Calculated properties

## PZT 50/50 (space group R3m, rhombohedral), Ba$_{\mathrm{Pb}}$, lattice site of multiplicity 3 and Wyckoff letter a, bonded to 9 O, bond lengths averaging 2.77 Å
DD-RSH-CAM results
remark: this charge state isn't settled
distance between Ba and its nearest neighbor O in the +4 charge state: 2.69 Å
off-centre displacement of the Ba atom at charge +4: 0.37 Å
distance between Ba and its nearest neighbor O in the 0 charge state: 2.77 Å
off-centre displacement of the Ba atom at charge 0: 0.31 Å

## trigonal lithium niobate, Ba$_{\mathrm{Nb}}$
DD-RSH-CAM results
distance between Ba and its nearest neighbor O in the -3 charge state: 2.36 Å
off-centre displacement of the Ba atom at charge -3: 0.28 Å